CrTa₂O₅N (space group P1, #1) by r²SCAN+U → average net Bader charge per Cr atom 1.90 e, average net Bader charge per Ta atom 2.96 e, average net Bader charge per O atom -1.27 e, average net Bader charge per N atom -1.48 e
ZrPtAl (space group P6̄2m, #189) by DFT-r2SCAN → unscreened plasma frequency 3.26 eV, √⟨v_F²⟩ 3.41 ×10⁵ m/s, resistivity–mean free path product (ρλ) 17.2 ×10⁻¹⁶ Ω m², ω_p,min 2.45 eV, max. plasma freq. 4.46 eV, ρλ along the most favorable axis 9.48 ×10⁻¹⁶ Ω m²
PdCu5Zn2 (space group Pbam) by DFT-r2SCAN → Re ε_r at 633 nm wavelength -14, Im(ε) at 633 nm 11
Sc₃TeS (space group P2₁/m, #11) by DFT-r2SCAN → mean atomic volume 21.2 Å3/atom
Cs2Ag2SrBr6 (space group C2/m) by r²SCAN+rVV10 → average Bader volume of Cs 41.7 Å3, average Bader volume of Ag 23.9 Å3, average Bader volume of Sr 19.2 Å3, average Bader volume of Br 41.9 Å3
DyNpPo₄ (space group Imm2, #44) by r²SCAN+rVV10 → Dy 5d PDOS per atom integrated over occupied states 2.0, occupied Dy 5d band center relative to the Fermi level -2.22 eV, Np 6d PDOS per atom integrated over occupied states 2.2, occupied Np 6d band center relative to the Fermi level -2.74 eV, Np 5f PDOS per atom integrated over occupied states 4.1, occupied Np 5f band center relative to the Fermi level -0.73 eV
Y₃RhSn₃Ge₂ (space group P6̄2m, #189) by DFT-r2SCAN → interband contribution to ε_2 at 0.5 eV 67, interband contribution to ε_2 at 0.75 eV 46, interband contribution to ε_2 at 1 eV 30, interband contribution to ε_2 at 1.25 eV 20, interband contribution to ε_2 at 1.5 eV 20, interband contribution to ε_2 at 2 eV 21
Ca₂Au₇Zn (space group P4̄m2, #115) by DFT-r2SCAN → unscreened plasma energy of the conduction electrons 4.89 eV, unscreened plasma energy (minimum over polarisation directions) 4.64 eV, lowest plasmon energy 9.99 eV, −ε′/ε″ (633 nm) 0.77, solar absorptance of an opaque sample 34 %, T_vis of a 10 nm film 42 %
CsLaGeS₄ (space group P2₁/m, #11) by r²SCAN+rVV10 → mean atomic volume 28.4 Å3/atom
CaSc₂Au₄In (space group R3̄m, #166) by DFT-r2SCAN → unscreened plasma frequency 3.48 eV, √⟨v_F²⟩ 5.20 ×10⁵ m/s, resistivity–mean free path product (ρλ) 23.1 ×10⁻¹⁶ Ω m², ω_p,min 3.38 eV, max. plasma freq. 3.67 eV, ρλ along the most favorable axis 21.1 ×10⁻¹⁶ Ω m²
MnFeCo₂ (space group P4/mmm, #123) by DFT-r2SCAN → average Bader volume of Mn 10.9 Å3, average Bader volume of Fe 10.8 Å3, average Bader volume of Co 12.3 Å3
LaScGa3 (space group Cmcm) by DFT-r2SCAN → product of resistivity and electron mean free path along the least favourable axis 65.0 ×10⁻¹⁶ Ω m²
Li₃Cd₂Cl₇ (space group Cmc2₁, #36) by DFT-r2SCAN → mean atomic volume 21.6 Å3/atom
Rb₃CuO₃ (space group P1̄, #2) by DFT-HSE06 → calculated smallest direct gap 2.67 eV, calculated fundamental gap including spin–orbit effects 2.67 eV
CaEu2Ag3Pb3 (space group P-6m2) by DFT-r2SCAN → average Bader volume of Ca 15.2 Å3, average Bader volume of Eu 21.7 Å3, average Bader volume of Ag 26.7 Å3, average Bader volume of Pb 34.0 Å3
RhIrZn₄Si₂ (space group P6̄m2, #187) by DFT-r2SCAN → Ir–Si nearest-neighbor distance 2.33 Å, Rh–Si nearest-neighbor distance 2.33 Å, NN Zn–Zn separation 2.63 Å
KLiBeF₄ (space group P6₃, #173) by DFT-r2SCAN → m_e* 0.67 m0
BaYCrO₄ (space group Pnma, #62) by r²SCAN+U → shear modulus μ 79.1 GPa, Young's modulus E 200 GPa, Poisson ratio 0.27, D_calc 6.01 g cm⁻³, incompressibility K 143 GPa, universal anisotropy factor A_U 0.14
La₃Pd₁₃B₂ (space group P6/mmm, #191) by DFT-r2SCAN → enthalpy of formation -0.66 eV/atom
Ta₃RuAl₂C (space group Fd3̄m, #227) by DFT-r2SCAN (remark: metallic, and in good metals electrons carry most of the heat) → B/G 1.51, longitudinal elastic wave velocity (v_l) 6.22 km/s, shear-wave speed c_s 3.69 km/s, Debye-averaged speed of sound 4.08 km/s, Debye temperature T_D 502 K, minimum lattice thermal conductivity κ_min 1.3 W m⁻¹ K⁻¹
NaAc(CO₃)₂ (space group Pmc2₁, #26) by DFT-r2SCAN → B/G 2.24, longitudinal elastic wave velocity (v_l) 4.81 km/s, shear-wave speed c_s 2.54 km/s, Debye-averaged speed of sound 2.84 km/s, Debye temperature T_D 362 K, minimum lattice thermal conductivity κ_min 1.0 W m⁻¹ K⁻¹
MgIn₂O₄ (space group Cm, #8) by DFT-r2SCAN → mean atomic volume 12.6 Å3/atom
Li₄PbMnO₆ (space group C2, #5) by r²SCAN+U → average Bader volume of Li 3.1 Å3, average Bader volume of Pb 13.3 Å3, average Bader volume of Mn 6.6 Å3, average Bader volume of O 14.0 Å3
Ti₃Nb (space group P6₃/mmc, #194) by DFT-r2SCAN → enthalpy of formation 0.09 eV/atom